Simulation summary

We ran HSE06 on r2SCAN geometries on an O atom (bonded to 3 In and 1 Zn; 3.36 Å from the defect) at an O vacancy (charge +2; the missing O was bonded to 3 In and 1 Zn; nearest metals In at 2.2 Å, In at 2.6 Å, Zn at 2.7 Å, In at 2.7 Å and In at 3.3 Å) in amorphous In-Ga-Zn oxide (In:Ga:Zn = 2:1:1) (remark: such values missed their lab check; a learned potential made the glass; includes a lasting rearrangement of the glass) and found that its nuclear quadrupole coupling constant C_Q of ¹⁷O is 2.91 MHz.

We ran ωB97M-V//ωB97X-D3(BJ) on the gas-phase ion-pair formation e⁻ + SnCl2(py) → SnCl(py)⁺ + Cl⁻ + e⁻ (py: pyridine) (remark: not checked against measurements) and found that its thermodynamic threshold energy at 0 K is 6.26 eV.

When SiF₄ adsorbate on the (110) face of chlorinated rutile TiO₂, 2.6 terminal Cl/nm² and 2.6 bridging Cl/nm² (coverage 0.87 per nm², reacted: split into SiF3 (on O) and F (on Ti), 1 Si-F bond opened) is calculated with rev-vdW-DF2//r2SCAN+rVV10 (remark: not checked against measurements; depends on the slab's thickness; other products may be lower), the reactive chemisorption energy, gas-phase reference (negative = exothermic) is -0.54 eV.

We ran r2SCAN+rVV10 on Be-doped polar orthorhombic ZrO₂ (Pca2₁) with Be on 3.12% of cation sites and charge-compensating vacancies on 1.56% of O sites (0 GPa, one Zr₃₁BeO₆₃ quasirandom supercell, spatially uniform +P to −P switching, cross-plane oxygen motion through Pbcm) and found that its average relative displacement of anions and cations on polarization reversal is 0.747 Å and its path-averaged Z* per anion is -2.02 e.

We ran scalar-relativistic CCSD(T) on an isolated pair of neutral Hf and Pt atoms (lowest electronic state found, relative to the separate atoms) (remark: not checked against measurements; lacks spin-orbit coupling, which matters here) and found that its V(r = 1.1 Å) is 170.5 eV, its V(r = 1.2 Å) is 103.6 eV, its V(r = 1.3 Å) is 62.50 eV, its V(r = 1.4 Å) is 36.70 eV, its V(r = 1.5 Å) is 20.31 eV and its V(r = 1.6 Å) is 9.966 eV.

When B-steps, running along a close-packed direction with triangular microfacets, on the (111) surface of NiSi₂ (fluorite structure, unreconstructed, terrace ending in a whole Si-Ni-Si layer, one layer high, from the vicinal (331) surface with terraces 7.7 Å wide, lowest-energy edge termination in PBEsol at midway chemical potentials, whose least coordinated atom is Ni with 6 neighbours, stoichiometric, for the Si atom with 6 neighbours within 2.80 Å) is calculated with DFT (PBEsol), the z − z_bulk (z along the outward normal of the vicinal surface) is -0.11 Å and the mean bond strain with respect to the bulk crystal is -1.7 %.

When a Zn atom (bonded to 4 O; 3.07 Å from the defect) at an O vacancy holding two H (charge +2; as one H on metal and a hydroxyl; the missing O was bonded to 1 In and 2 Ga; nearest metals Ga at 1.9 Å, Ga at 2.1 Å, In at 2.3 Å, Zn at 2.9 Å and Zn at 3.1 Å) in amorphous InGaZnO4 is calculated with r2SCAN meta-GGA (remark: such values missed their lab check; a learned potential made the glass; includes a lasting rearrangement of the glass), the ⁶⁷Zn NQCC (C_Q) is -24.7 MHz and the asymmetry ηQ of the quadrupole coupling tensor is 0.62.

We ran harmonic transition-state theory on optB88-vdW//rev-vdW-DF2 on SiH₃SiH₂* → SiH₃* + SiH₂* on the Si-terminated (101̄1) surface of hexagonal MoSi₂ (remark: the same calculation in rev-vdW-DF2 missed its lab check on barriers; further bonds break past the saddle) and found that its log10 of the reverse rate coefficient in s⁻¹ per surface site at 300 °C, for unit coverages of the reacting species is 6.1.

When the sublimation Zn2(C10H24N3O)2(Me)2(s) → Zn2(C10H24N3O)2(Me)2(g) (C10H24N3O has SMILES CN(C)CC([O-])(CN(C)C)CN(C)C) (molecular crystal, space group P21/c, 2 formula units per primitive cell) is calculated with r2SCAN+rVV10//rev-vdW-DF2 (remark: the same calculation in rev-vdW-DF2 missed its lab check on differences between like compounds), the electronic energy change on sublimation (no vibrational terms) is 178.6 kJ mol⁻¹ and the ΔH_sub(298 K) is 175.8 kJ mol⁻¹.

When the reaction N-H* + SiMe(NMe2)3 → N-SiMe(NMe2)2* + HNMe2 (SiMe(NMe2)3 = tris(dimethylamino)(methyl)silane) on a-Si₃N₄ with 4.3 NH₂/nm² and 4.3 NH/nm² (slab cell with a surface area of 1.16 nm²) is calculated with rev-vdW-DF2//r2SCAN+rVV10 (remark: not checked against measurements; its edge-sharing tetrahedra may be unusually reactive; one patch of a glass that a learned potential made; the slab has a lower form), the ΔE, separated reactants → adsorbed products is -0.92 eV, the energy of the separated products relative to the separated reactants is -0.49 eV and the gaseous product desorption energy is 0.43 eV.

When Br adsorbed on clean Ge(100)-p(2×2) with tilted dimers, 7.8 atoms/nm² (A = 1.28 nm² per surface cell) is calculated with r2SCAN+rVV10 (remark: a rebuilt layer, which a real surface needn't reach), the mean q_Bader(Ge) before modification, lifted surface Ge bonded to 2 added Br atoms is 0.03 e, the mean Bader charge after the modification, lifted surface Ge bonded to 2 Br of the added atoms is 0.82 e, the mean interatomic distance r(Ge–Ge) in the intact back bonds before the surface is modified, for a lifted surface Ge that goes on to bind 2 added Br is 2.532 Å and the average length of the intact Ge–Ge back bonds after surface modification, for a lifted surface Ge bonded to 2 added Br is 2.520 Å.

We ran LAK on Ca₂Pd₂In (C2/c) (crystal structure from r²SCAN, cell edges b, c, a in order of increasing length) and found that its ρλ product (constant mean free path, from the direction-averaged conductivity) is 32.4 ×10⁻¹⁶ Ω m².

When the reaction O-H* + RuCp2 → O-Ru(C5H5)* + CpH (RuCp2 = bis(cyclopentadienyl)ruthenium) at a full inhibitor layer of butylphosphonic acid (bound by BuPO3H2 + OH* → PC4H10O3* + H2O; 3.4 per nm²), less one molecule per cell, on a-SiO₂ with an OH site density of 4.1 sites/nm² (1.45 nm² periodic slab, gas held at 10 Pa) is calculated with transition-state theory on ωB97M-V//r2SCAN+rVV10 (remark: not checked against measurements; an unconfirmed saddle; one patch of a glass that a learned potential made; the slab has a lower form; with estimated vibrations), the log10 of the first-order rate constant for reaction of the adsorbed species, in s⁻¹, at 250 °C is -12.1.

We ran PBEsol on r2SCAN geometries on a Ru dopant on a Nb site in Nb₂N (P3̄1m) (chemical potentials bounded by the elemental phases or spontaneous vacancy formation, competing compounds not considered) (remark: not checked against measurements) and found that its dissolution energy of Ru from bulk Ru (Nb-rich) is 2.14 eV and its dissolution energy of Ru from bulk Ru (N-rich) is 0.53 eV.

We ran r2SCAN+rVV10 on a short-circuited TiN(111)/Hf₀.₅Zr₀.₅O₂(001)/TiN(111) capacitor with a polar Pca2_1 film and Ti-terminated electrodes (8 cation planes thick, ordered alloy, rock-salt TiN strained to fit the film, abrupt single-domain model, polarization counted from cubic fluorite, with 1 O added for each outermost cation at its top interface, polarized toward the top interface, planes counted from the interface that the polarization points away from) (remark: not checked against measurements) and found that its mean cation Bader charge q_Bader in cation plane 7 is 2.65 e and its mean cation Bader charge q_Bader in cation plane 8 is 2.56 e.

We ran r2SCAN meta-GGA on an O atom (bonded to 2 In and 1 Ga; 2.93 Å from the defect) at an O vacancy holding one H (charge -1; as H on metal; the missing O was bonded to 2 In and 2 Ga; nearest metals Ga at 2.0 Å, In at 2.2 Å, In at 2.4 Å, Ga at 2.5 Å and Ga at 3.3 Å) in indium gallium oxide (amorphous, 3 In per 1 Ga) (remark: such values missed their lab check; a learned potential made the glass; it may ionize in a larger cell; metals trap two of the electrons, and in HSE06 such forms are almost never as stable as charge +1; includes a lasting rearrangement of the glass) and found that its nuclear quadrupole coupling constant C_Q of ¹⁷O is 5.94 MHz and its asymmetry ηQ of the quadrupole coupling tensor is 0.17.

We ran PBEsol + Boltzmann transport with a constant mean free path on Al₃Ni (Pnma) (DFT-r2SCAN optimised structure, c0 < a0 < b0) (remark: the same calculation in r2SCAN missed its lab check; a component's sign depends on the scattering that is assumed) and found that its ordinary Hall coefficient R0 at 295 K in a weak field parallel to a (negative for electron-like carriers) is 6.30 ×10⁻¹⁰ m³/C, its ordinary low-field Hall coefficient RH for B ∥ b at 295 K (negative for electrons) is 1.72 ×10⁻¹⁰ m³/C, its low-field ordinary RH (295 K, H ∥ c) is 3.24 ×10⁻¹⁰ m³/C and its direction-averaged ordinary low-field Hall coefficient RH at 295 K (negative for electrons) is 3.76 ×10⁻¹⁰ m³/C.

We ran transition-state theory on HSE06-D3(BJ)//r2SCAN+rVV10 on the reaction O-H* + Hf(OtBu)4 → O-Hf(OtBu)3* + tBuOH (Hf(OtBu)4 = tetrakis(tert-butoxo)hafnium) at a full inhibitor layer of (dimethylamino)trimethylsilane (bound by SiMe3(NMe2) + H* → SiC3H9* + C2H7N; 2.5 per nm²), less one molecule per cell, on a-HfO₂ with an OH site density of 6.7 sites/nm² (1.19 nm² periodic slab, gas held at 10 Pa) (remark: not checked against measurements; crowded by its periodic images; one patch of a glass that a learned potential made; with estimated vibrations) and found that its log10 of the net rate per site in s⁻¹ at 150 °C, ignoring competing reactions is -9.2, its log10 of the net rate per site in s⁻¹ at 250 °C, ignoring competing reactions is -8.7 and its log10 of the net rate per site in s⁻¹ at 350 °C, ignoring competing reactions is -8.4.

When an ordered monolayer of the thiol C6H6S (R-SH → RS* + H*, R = phenyl, H* on a surface anion) on clean (001) surface of monoclinic WO₃ (coverage 1.84 molecules nm⁻², 1 per surface cell) is calculated with BEEF-vdW on rev-vdW-DF2 geometries (remark: not checked against measurements; protons moved, so the layer isn't quite the equation's product), the per-molecule reaction energy ΔEr (from the uncoated surface and gaseous reactant, ΔEr < 0 favorable) is -0.70 eV.

When the reaction Si-O + HCl → Si-Cl + H-O of one molecule with one Si-O bond in porous methylated silica glass (SiCOH) containing two CH3 groups per three Si (modeled by Si₂₇C₁₈O₄₅H₅₄) (typical-bond average, N = 3) is calculated with rev-vdW-DF2 on r2SCAN+rVV10 geometries (remark: barely checked against measurements; the glass is a bond-switching model; probably about 0.2 eV too low, to judge by coupled cluster on molecules), the barrier height ΔE‡ relative to the infinitely separated molecule and glass is 1.16 eV and the energy barrier relative to the most stable pre-reaction complex at the bond is 1.54 eV.

We ran r2SCAN meta-GGA on the Σ7 (111) twist grain boundary in diamond-cubic Si (remark: not checked against measurements; the cut leaves faces that lie above the crystal's plain ones; may depend on the cell's size) and found that its work of separation is 2.76 J/m^2.

We ran optB88-vdW//r2SCAN+rVV10 on tricarbonyl(trimethylenemethane)ruthenium adsorbed on a full inhibitor layer of butyltrihydroxysilane (bound by Si(nBu)(OH)3 → SiC4H11O3* + ½ H2; 5.6 per nm²) on clean TiN(100) (slab cell with a surface area of 1.78 nm²) (remark: not checked against measurements; its electronic state is in doubt) and found that its energy of molecular adsorption, with negative values meaning bound is -0.49 eV.

When gaseous SiCl3(NiPr2) is calculated with PBE0-D3(BJ), the magnitude of the dipole moment is 3.07 D, the HOMO energy, E_HOMO is -7.00 eV, the theoretical HOMO-LUMO separation is 6.67 eV, the ZPE is 529.9 kJ mol⁻¹, the molar entropy under standard conditions of pressure, 298 K is 505 J/(mol K) and the harmonic wavenumber of the strongest infrared band is 578 1/cm.

We ran HSE06 hybrid DFT on P42/nmc Sr:HfO₂ (6.25% Sr on the cation sublattice, 3.12% compensating V_O on the O sublattice, dopants filling adjacent (010) cation planes in sequence, indexed in the polar-phase cell) (unstrained Hf₃₀Sr₂O₆₂ supercell) (remark: not checked against measurements; the tetragonal cell is distorted, and is tetragonal only on average) and found that its shortest lattice parameter of the pseudocubic cell is 5.112 Å, its pseudocubic lattice parameter bpc, with apc ≤ bpc ≤ cpc is 5.127 Å and its pseudocubic long-axis length is 5.127 Å.